Computed values

We ran r2SCAN on Ca₃MnN₃ (P6₃/m, no. 176) and found that its shear modulus is 50 GPa and its Young's modulus is 126 GPa. We ran r2SCAN on CuCdAlS₃ (Cm, no. 8) and found that its shear modulus is 28 GPa and its Young's modulus is 74 GPa.